{"formula": "Hf4NbZn5", "sg": "P4/mmm, No. 123", "case": "(101) face, 9.8 Å thick", "xc": "r²SCAN", "density of states within about 0.2 eV of the Fermi level [states/eV per atom]": 0.830}
{"formula": "InNiSb", "sg": "F-43m, No. 216", "case": "(110) face, 6.6 Å thick", "xc": "DFT-LDA", "density of states within about 0.2 eV of the Fermi level [states/eV per atom]": 0.653}
{"formula": "Pd5Au", "sg": "C2/m, No. 12", "case": "(100) face, 9.0 Å thick", "xc": "r²SCAN", "density of states within about 0.2 eV of the Fermi level [states/eV per atom]": 1.802}
{"formula": "RuCoCu2", "sg": "P4/mmm, No. 123", "xc": "DFT-LDA", "density of states within about 0.2 eV of the Fermi level [states/eV per atom]": 1.271, "mean Fermi velocity [10⁵ m/s]": 2.855, "spin polarisation near the Fermi level [%]": -40.50, "largest spin moment on one atom [μB]": 1.701}